Simulation summary

A neutral vacancy on the I sublattice (VI) in NaAg2Br2I [#156] (24-atom host supercell) was studied in DFT-PBEsol, where its average outward displacement of the defect's nearest neighbors equals -0.465 Å and its displacement d_max of the most displaced host atom equals 0.939 Å. Within DFT-r2SCAN, a neutral vacancy on the In sublattice (VIn) in hafnium indium carbide MAX phase [#194] (32-atom host supercell) is found to have an average outward displacement of the defect's nearest neighbors of -0.003 Å and a displacement d_max of the most displaced host atom of 0.029 Å. Within DFT-PBEsol, a neutral vacancy on the Si sublattice (VSi) (next to 4 C) in Si4C3Ge [#115] (32-atom host supercell) is found to have an average outward displacement of the defect's nearest neighbors of 0.171 Å and a displacement d_max of the most displaced host atom of 0.188 Å. Within DFT (LDA), a neutral Ga vacancy in zinc-blende GaN [F-43m] (32-atom cell) is found to have an average outward displacement of the defect's nearest neighbors of 0.176 Å and a displacement d_max of the most displaced host atom of 0.176 Å. Within DFT-PBE, a neutral Ru vacancy in RuNiAl2 [P4/mmm] (32-atom cell) is found to have an average outward displacement of the defect's nearest neighbors of -0.022 Å and a displacement d_max of the most displaced host atom of 0.048 Å. Within DFT-r2SCAN, a neutral vacancy on the Ge sublattice (VGe) in Ca2Pd3Ge [#166] (24-atom host supercell) is found to have an average outward displacement of the defect's nearest neighbors of 0.022 Å and a displacement d_max of the most displaced host atom of 0.075 Å. Within DFT-PBE, a neutral Si vacancy (4-fold site) in GeSi5N8 [R-3m] (28-atom cell) is found to have an average outward displacement of the defect's nearest neighbors of 0.204 Å and a displacement d_max of the most displaced host atom of 0.238 Å. Within DFT-PBEsol, a neutral vacancy on the As sublattice (VAs) (next to 3 Al and 1 Ga) in GaAl2As3 [#156] (54-atom supercell under +1% (0001) biaxial strain ({111} of the parent cubic lattice)) is found to have an average outward displacement of the defect's nearest neighbors of -0.265 Å and a displacement d_max of the most displaced host atom of 0.719 Å. A neutral Se-on-S antisite (SeS) in NbMoSSe3 [#156] (24-atom host supercell) was studied in PBE+D3(BJ), where its average outward displacement of the defect's nearest neighbors equals 0.062 Å and its displacement d_max of the most displaced host atom equals 0.066 Å. Within DFT-PBEsol, a neutral vacancy on the Si sublattice (VSi) (6-fold site) in NbReSi [#157] (27-atom host supercell) is found to have an average outward displacement of the defect's nearest neighbors of -0.092 Å and a displacement d_max of the most displaced host atom of 0.102 Å. Within DFT-PBEsol, a neutral Zr-on-Si antisite (ZrSi) (site 1 of 2) in HfZrSi2O8 [#119] (36-atom host supercell) is found to have an average outward displacement of the defect's nearest neighbors of 0.217 Å and a displacement d_max of the most displaced host atom of 0.396 Å. Within DFT-r2SCAN, a neutral vacancy on the Ge sublattice (VGe) in GeSi3 [#51] (32-atom host supercell) is found to have an average outward displacement of the defect's nearest neighbors of -0.104 Å and a displacement d_max of the most displaced host atom of 0.367 Å. A neutral vacancy on the Ag sublattice (VAg) in LiAgTa2O6 [#146] (40-atom host supercell) was studied in DFT-PBE, where its average outward displacement of the defect's nearest neighbors equals -0.014 Å and its displacement d_max of the most displaced host atom equals 0.112 Å. A neutral vacancy on the S sublattice (VS) (site 3 of 3) in W2S3Te [#156] (24-atom host supercell) was studied in PBE+D3(BJ), where its average outward displacement of the defect's nearest neighbors equals -0.036 Å and its displacement d_max of the most displaced host atom equals 0.038 Å. Within DFT-PBEsol, a neutral Zr-on-Si antisite in ZrSiC2 [R3m] (28-atom cell) is found to have an average outward displacement of the defect's nearest neighbors of 0.220 Å and a displacement d_max of the most displaced host atom of 0.223 Å. Within DFT-r2SCAN, a neutral vacancy on the Ta sublattice (VTa) (next to 5 C and 1 Si) in Ta3NbC3Si [#71] (32-atom host supercell) is found to have an average outward displacement of the defect's nearest neighbors of -0.440 Å and a displacement d_max of the most displaced host atom of 2.308 Å. Within DFT-PBE, a neutral N-on-Al antisite (NAl) in Ti2AlN [#194] (32-atom host supercell) is found to have an average outward displacement of the defect's nearest neighbors of -0.018 Å and a displacement d_max of the most displaced host atom of 0.094 Å. Within DFT-PBE, a neutral C-on-N antisite (CN) in HfNbCN [#160] (28-atom host supercell) is found to have an average outward displacement of the defect's nearest neighbors of -0.031 Å and a displacement d_max of the most displaced host atom of 0.048 Å. A neutral Te-on-Se antisite (TeSe) in TaNbSe2Te2 [#187] (24-atom host supercell) was studied in PBE+D3(BJ), where its average outward displacement of the defect's nearest neighbors equals 0.108 Å and its displacement d_max of the most displaced host atom equals 0.115 Å. Within DFT-PBEsol, a neutral Si vacancy (site 1 of 6) in Sn2Si6C7Ge [P3m1] (48-atom cell) is found to have an average outward displacement of the defect's nearest neighbors of 0.293 Å and a displacement d_max of the most displaced host atom of 0.344 Å. Within DFT-PBEsol, a neutral vacancy on the Cu sublattice (VCu) (next to 12 Cu) in Cu7Ni [#225] (32-atom host supercell) is found to have an average outward displacement of the defect's nearest neighbors of -0.031 Å and a displacement d_max of the most displaced host atom of 0.031 Å. Within DFT-PBEsol, a neutral Ta-on-Li antisite (TaLi) (site 1 of 2) in Li2TaNbO6 [#146] (40-atom host supercell) is found to have an average outward displacement of the defect's nearest neighbors of -0.058 Å and a displacement d_max of the most displaced host atom of 0.161 Å. Within DFT-r2SCAN, a neutral Ge-on-Ti antisite (GeTi) (site 2 of 2) in ZrTi2GeO8 [#6] (24-atom host supercell) is found to have an average outward displacement of the defect's nearest neighbors of -0.061 Å and a displacement d_max of the most displaced host atom of 0.170 Å. Within DFT-PBEsol, a neutral vacancy on the In sublattice (VIn) in InGa2As2Sb [#8] (biaxially strained by -1% in the (001) plane (ordered-cell indices), supercell of 30 atoms) is found to have an average outward displacement of the defect's nearest neighbors of -0.402 Å and a displacement d_max of the most displaced host atom of 0.574 Å. Within DFT-PBEsol, a neutral N vacancy in Hf3C2N [Immm] (30-atom cell) is found to have an average outward displacement of the defect's nearest neighbors of 0.069 Å and a displacement d_max of the most displaced host atom of 0.097 Å. A neutral vacancy on the Ta sublattice (VTa) in Li2TaSbO6 [#148] (40-atom host supercell) was studied in DFT-PBE, where its average outward displacement of the defect's nearest neighbors equals 0.208 Å and its displacement d_max of the most displaced host atom equals 0.766 Å. A neutral Cu vacancy (site 4 of 5) in Cu7Zn [P2/m] (32-atom cell) was studied in DFT-PBEsol, where its average outward displacement of the defect's nearest neighbors equals -0.025 Å and its displacement d_max of the most displaced host atom equals 0.053 Å. Within DFT-PBE, a neutral Bi-on-Pd antisite (BiPd) in HfPdBi [#107] (27-atom host supercell) is found to have an average outward displacement of the defect's nearest neighbors of 0.150 Å and a displacement d_max of the most displaced host atom of 0.266 Å. Within rev-vdW-DF2, a neutral Se vacancy in 2H-MoSSe [P63mc] (24-atom cell) is found to have an average outward displacement of the defect's nearest neighbors of -0.043 Å and a displacement d_max of the most displaced host atom of 0.050 Å. A neutral Ga-on-Sb antisite (GaSb) (site 1 of 6) in Ga2AlSb3 [#156] (36-atom host supercell) was studied in DFT-PBEsol, where its average outward displacement of the defect's nearest neighbors equals -0.169 Å and its displacement d_max of the most displaced host atom equals 0.174 Å. Within DFT-PBEsol, a neutral vacancy on the S sublattice (VS) (next to 5 Mg and 1 Zn) in Mg3Zn2S5 [#139] (50-atom host supercell) is found to have an average outward displacement of the defect's nearest neighbors of 0.097 Å and a displacement d_max of the most displaced host atom of 0.153 Å. Within DFT-PBE, a neutral vacancy on the Si sublattice (VSi) in C54 titanium disilicide [#70] (36-atom host supercell) is found to have an average outward displacement of the defect's nearest neighbors of -0.024 Å and a displacement d_max of the most displaced host atom of 0.107 Å.